Simulation summary

DFT-r2SCAN gives tetragonal Ni3Pd5Ag (I4mm, No. 107) a volume of 13.8 Å³ per atom.

DFT-r2SCAN gives the (110) cubic PtZnSi surface (F-43m, No. 216) a surface energy of 1.22 J/m².

DFT-r2SCAN gives rhombohedral Ti6Ge (R-3m, No. 166) a volume of 17.1 Å³ per atom.

r²SCAN+rVV10 predicts that monoclinic FeGeTe3 (Cc, No. 9) (remark: without spin-orbit coupling) has a calculated band gap of 0.12 eV.

DFT-r2SCAN predicts that hexagonal BaMoO3 (P63/mmc, No. 194) (remark: the magnetic order is undecided) has a largest atomic moment of 0.58 μB and a magnetisation of 0.00 T.

DFT-r2SCAN predicts that monoclinic SrCaTiGeO6 (Pc, No. 7) has a formation energy of -2.97 eV per atom.

DFT-r2SCAN predicts that tetragonal Co4Ni4Pd (I4/mmm, No. 139) has a formation energy of 0.03 eV per atom.

DFT-r2SCAN predicts that SrLa2NiTe5 (P21/m) (remark: the magnetic order is undecided) has a largest atomic moment of 0.50 μB, a magnetisation of 0.00 T, a size of the spin polarisation at Fermi level of 0.00 % and a lead of parallel spins over the best other order of -2 meV per magnetic atom.

r²SCAN+U predicts that rhombohedral BiFe2SbO6 (R3, No. 146) has a largest atomic moment of 3.92 μB, a magnetisation of 0.00 T and a lead of parallel spins over the best other order of -204 meV per magnetic atom.

DFT-r2SCAN predicts that the (0001) rhombohedral MnCr2VTe6 surface (R-3, No. 148) has a work function of 4.43 eV.

r²SCAN+rVV10 gives triclinic Sn2SbO6 (P-1, No. 2) (nonmagnetic calculation) a density of 6.85 g/cm³ and a cohesive energy of 4.78 eV/atom.

r²SCAN+rVV10 predicts that CoRhBi (Cmcm) has a net magnetic moment of 0.00 μB per atom.